Computed values

r2SCAN+rVV10 predicts that polar orthorhombic Hf0.5Zr0.5O2 (space group 29) with cation-site Al at 6.25% and compensating O vacancies on 1.56% of the O sublattice ((111) film at -1% biaxial strain, one quasi-random Hf15Zr15Al2O63 cell, single domain, axis 1 the long one and 3 along the polarization as counted from fluorite) has a frozen-ion piezoelectric constant e33 of 0.56 C/m2, an ionic contribution to the piezoelectric coefficient e33 of -2.52 C/m2 and a frozen-ion elastic constant C33 of 461 GPa.
r2SCAN+rVV10 predicts that wurtzite BeO with Mg on 16.7% of the cation sites (stress-free, one quasi-random Be40Mg8O48 cell, single domain) has a frozen-ion piezoelectric constant e33 of -0.47 C/m2, an ionic contribution to the piezoelectric coefficient e33 of 1.48 C/m2 and a frozen-ion elastic constant C33 of 452 GPa.
r2SCAN+rVV10 gives polar orthorhombic ZrO2 (space group 29) with cation-site Cr at 12.5% and compensating O vacancies on 3.12% of the O sublattice (stress-free, one quasi-random Zr28Cr4O62 cell, single domain, axis 1 the long one and 3 along the polarization as counted from fluorite) a frozen-ion piezoelectric constant e33 of 0.49 C/m2, an ionic contribution to the piezoelectric coefficient e33 of -1.61 C/m2 and a frozen-ion elastic constant C33 of 423 GPa.
r2SCAN+rVV10 predicts that w-GaN:Gd with Gd at 33.3% of cation sites ((0001) film at +2% biaxial strain, one quasi-random Ga32Gd16N48 cell, single domain) has a frozen-ion piezoelectric constant e33 of -0.76 C/m2, an ionic contribution to the piezoelectric coefficient e33 of 2.66 C/m2 and a frozen-ion elastic constant C33 of 323 GPa.
r2SCAN+rVV10 predicts that w-AlN:Sc with Sc at 50% of cation sites ((0001) film at -3% biaxial strain, one quasi-random Al24Sc24N48 cell, single domain) has a frozen-ion piezoelectric constant e33 of -0.65 C/m2, an ionic contribution to the piezoelectric coefficient e33 of 3.04 C/m2 and a frozen-ion elastic constant C33 of 344 GPa.
r2SCAN+rVV10 predicts that cation–anion codoped Pca2₁ HfO2 (Nb on 6.25% of cation sites, N on 3.12% of anion sites) (stress-free, one quasi-random Hf30Nb2O62N2 cell, single domain, axis 1 the long one and 3 along the polarization as counted from fluorite) has a frozen-ion piezoelectric constant e33 of 0.63 C/m2, an ionic contribution to the piezoelectric coefficient e33 of -2.02 C/m2 and a frozen-ion elastic constant C33 of 459 GPa.
r2SCAN+rVV10 gives w-Al0.75Sc0.25N:La with La at 8.33% of cation sites ((0001) film at +2% biaxial strain, one quasi-random Al32Sc12La4N48 cell, single domain) a frozen-ion piezoelectric constant e33 of -0.43 C/m2, an ionic contribution to the piezoelectric coefficient e33 of 3.19 C/m2 and a frozen-ion elastic constant C33 of 341 GPa.
r2SCAN+rVV10 predicts that polar orthorhombic (Pca21) ZrO2 with uncompensated vacancies on 1.56% of the O sites ((001) film at -2% biaxial strain, Zr32O63 cell, single domain, axis 1 the long one and 3 along the polarization as counted from fluorite) has a frozen-ion piezoelectric constant e33 of 0.70 C/m2, an ionic contribution to the piezoelectric coefficient e33 of -1.92 C/m2 and a frozen-ion elastic constant C33 of 428 GPa.
r2SCAN+rVV10 gives polar orthorhombic ZrO2 (space group 29) with cation-site Fe at 6.25% and compensating O vacancies on 1.56% of the O sublattice (stress-free, one quasi-random Zr30Fe2O63 cell, single domain, axis 1 the long one and 3 along the polarization as counted from fluorite) a frozen-ion piezoelectric constant e33 of 0.62 C/m2, an ionic contribution to the piezoelectric coefficient e33 of -1.93 C/m2 and a frozen-ion elastic constant C33 of 423 GPa.
r2SCAN+rVV10 predicts that the wurtzite polymorph of AlN ((0001) film at 0% biaxial strain, single domain) has a frozen-ion piezoelectric constant e33 of -0.43 C/m2, an ionic contribution to the piezoelectric coefficient e33 of 1.94 C/m2 and a frozen-ion elastic constant C33 of 474 GPa.
r2SCAN+rVV10 predicts that magnesium- and silicon-codoped wurtzite GaN, with 25% and 25% of cation sites occupied, respectively (stress-free, one quasi-random Ga24Mg12Si12N48 cell, single domain) has a frozen-ion piezoelectric constant e33 of -0.64 C/m2, an ionic contribution to the piezoelectric coefficient e33 of 1.73 C/m2 and a frozen-ion elastic constant C33 of 458 GPa.
r2SCAN+rVV10 predicts that polar orthorhombic (Pca21) Hf0.5Zr0.5O2 ((001) film at +3% biaxial strain, one quasi-random Hf16Zr16O64 cell, single domain, axis 1 the long one and 3 along the polarization as counted from fluorite) has a frozen-ion piezoelectric constant e33 of 0.57 C/m2, an ionic contribution to the piezoelectric coefficient e33 of -3.10 C/m2 and a frozen-ion elastic constant C33 of 411 GPa.